Simulation summary

1. Ta6Nb6PdPt3 (space group R3): DFT (PBEsol) mean density of states in a window of roughly ±0.4 eV centred on EF 1.021 states/eV per atom
2. Hf2 Nb1 O8 Ti1 (space group Cm): revTPSS (remark: doubtful: the average over energy may be far from the value at the Fermi level itself, and can even change the other way) mean density of states in a window of roughly ±0.4 eV centred on EF 0.555 states/eV per atom
3. GaB5P6 (space group P3m1), -3% biaxial strain in the (10-10) plane: DFT (PBEsol) mean density of states in a window of roughly ±0.4 eV centred on EF 0.087 states/eV per atom, strain energy per atom 28.64 meV/atom, mean in-plane stress σ∥ (positive = tensile) -12.51 GPa
4. PdNi7Ge4 (space group P-3m1): DFT (PBEsol) mean density of states in a window of roughly ±0.4 eV centred on EF 0.540 states/eV per atom
5. Nb1 Ta1 Tl2 Zn4 (space group P4/mmm), +0.5% biaxial strain in the (110) plane: DFT (r2SCAN) mean density of states in a window of roughly ±0.4 eV centred on EF 0.266 states/eV per atom, strain energy per atom 0.528 meV/atom, mean in-plane stress σ∥ (positive = tensile) 1.137 GPa
6. Au1 Pd2 Tl1 (space group Fm-3m): SCAN mean density of states in a window of roughly ±0.4 eV centred on EF 0.407 states/eV per atom
7. Li3InSc8Ni4 (space group I4/mmm): DFT (PBEsol) mean density of states in a window of roughly ±0.4 eV centred on EF 0.835 states/eV per atom
8. S1 Se6 Te1 Ti4 (space group P1), on the lattice of Mo4Se6TeS: r2SCAN+D3(BJ)-ATM mean density of states in a window of roughly ±0.4 eV centred on EF 0.305 states/eV per atom
9. Cu3 In3 Ni2 Pd4 (space group P3m1), at 3 GPa: AM05 (remark: doubtful: the average over energy may be far from the value at the Fermi level itself, and can even change the other way) mean density of states in a window of roughly ±0.4 eV centred on EF 0.565 states/eV per atom
10. Mg7 Pd2 Y3 (space group R-3m): DFT (PBEsol) mean density of states in a window of roughly ±0.4 eV centred on EF 0.881 states/eV per atom
11. Pb1 Si1 Ta4 V6 (space group P-3m1): DFT (PBEsol) mean density of states in a window of roughly ±0.4 eV centred on EF 1.032 states/eV per atom
12. Ge4 Hf1 V6 Zr1 (space group Amm2), -2.4% biaxial strain in the (001) plane: hybrid DFT (HSE06) (remark: doubtful: the average over energy may be far from the value at the Fermi level itself, and can even change the other way) mean density of states in a window of roughly ±0.4 eV centred on EF 0.304 states/eV per atom
13. C18H8N4Se2 (space group C2/m): rVV10 mean density of states in a window of roughly ±0.4 eV centred on EF 0.161 states/eV per atom
14. Mo5 Nb1 Ti2 (space group I4/mmm): DFT (r2SCAN) mean density of states in a window of roughly ±0.4 eV centred on EF 0.987 states/eV per atom
15. PbSi2Ge3 (space group F222): DFT (PBEsol) mean density of states in a window of roughly ±0.4 eV centred on EF 0.111 states/eV per atom, energy relative to the C2221 ordering 20.07 meV/atom
16. Al1 N3 Nb4 (space group P6_3/mmc): DFT (PBEsol) mean density of states in a window of roughly ±0.4 eV centred on EF 0.430 states/eV per atom